DFT results

Calculations on the (1 3 1) CdAuAgLa2 surface (Cmmm, no. 65) with r2SCAN yield a γ_surf of 0.85 J/m^2.